First-principles data

We ran r²SCAN+rVV10 on Hf<sub>0.5</sub>Zr<sub>0.5</sub>O<sub>2</sub> in the tetragonal P42/nmc structure with Be replacing 3.12% of the cations, charge-balanced by vacancies on 1.56% of the O sites (fully relaxed Zr<sub>16</sub>Hf<sub>15</sub>BeO<sub>63</sub> supercell, one special quasi-random structure) (remark: the tetragonal cell is distorted, and is tetragonal only on average) and found that its mean Bader charge of Be is 1.77 e, its mean Bader charge of Hf is 2.73 e, its mean Bader charge of Zr is 2.69 e and its mean Bader charge of O is -1.36 e.